formula & symmetry & case & method & remark & result \\
\hline
ordered Sn0.5Ge0.5Te & R3m, no. 160 & - & strained cells' stresses (r²SCAN+rVV10) & - & longitudinal modulus, as AMSET was given it 68 GPa \\
RbCrVO3F3 & Pnma, no. 62 & - & r²SCAN+U & - & computed least direct gap 1.72 eV \\
Tm4S3 & R-3m, no. 166 & - & anisotropic Eliashberg theory in r²SCAN & - & superconducting temperature by anisotropic Eliashberg theory in r2SCAN 0.2 K \\
Na4Tl4Al6Si6O24BrF & P23 & - & r2SCAN meta-GGA & - & computed band gap 4.6 eV \\
Zr3Nb2Sn3 & P63/mcm, no. 193 & - & r2SCAN meta-GGA & - & energy above competing phases 4 meV/atom; states at Fermi level 0.66 per eV per atom \\
Cu(BF4)F & P21/c, no. 14 & - & HSE06, on the structure from r²SCAN+U+rVV10 & - & electronic permittivity 2.00 \\
Fe2CrWN4 & Cmcm, no. 63 & - & HSE06 hybrid DFT & - & computed band gap 0.0 eV \\
K2AgAu & Pmma, no. 51 & - & r²SCAN+rVV10 & - & computed band gap 0.0 eV \\
CTe2 (carbon ditelluride) & Cmce, no. 64 & (100)-oriented surface & r²SCAN+rVV10 & - & ionization potential 5.2 eV \\
LiMg2FeO4 & Pmn21, no. 31 & - & r²SCAN+U+rVV10 & - & shear modulus 41 GPa; Young's modulus 109 GPa \\
Fe2GaAl2Te2 & P-3m1, no. 164 & - & r2SCAN meta-GGA & the magnetic order is undecided & largest atomic moment 2.30 μB; magnetisation 0.00 T; size of the spin polarisation at Fermi level 0.00 %; lead of parallel spins over the best other order -1 meV per magnetic atom \\
Hf3SiN & Cmcm, no. 63 & - & r2SCAN meta-GGA & - & formation energy -1.2 eV per atom \\
MnCo2B4 & Immm, no. 71 & - & r2SCAN meta-GGA & - & largest atomic moment 2.41 μB; magnetisation 0.00 T; size of the spin polarisation at Fermi level 0.00 %; lead of parallel spins over the best other order -81.6 meV per magnetic atom \\
BaLaNb2O3N3 & P1 & - & HSE06 hybrid DFT & - & volume 14 Å³ per atom \\
Cd2SiTe4 & Pc, no. 7 & - & r²SCAN+rVV10 & - & bulk modulus 31 GPa \\
Mo2O3 (molybdenum(III) oxide) & R-3c, no. 167 & (0001)-oriented surface & r2SCAN meta-GGA & - & work function 4.6 eV \\